Relaxed structures from a DFT study of the gas-phase ligand exchange Ga(CH3)3 + SiF4 → Ga(CH3)2F + SiF3CH3

They can include metastable forms and fragments. Learned potentials proposed many of the starting structures.

The products' complex (3 C, 4 F, 1 Ga, 9 H and 1 Si atoms, singlet), relaxed in ωB97X-D3(BJ):
18
pbc="F F F"
Ga -0.742 -1.064 -0.545
C -0.259 -2.618 0.531
H 0.725 -2.468 0.999
H -0.197 -3.518 -0.101
H -1.001 -2.81 1.32
C -2.407 -0.311 -1.223
H -3.223 -0.407 -0.492
H -2.265 0.752 -1.466
H -2.715 -0.831 -2.145
C 2.404 1.49 0.451
H 2.568 0.806 -0.392
H 2.968 2.421 0.289
H 2.768 1.022 1.378
F 0.707 -0.316 -1.325
Si 0.627 1.869 0.599
F 0.366 2.904 1.775
F -0.051 2.481 -0.689
F -0.274 0.597 1.035
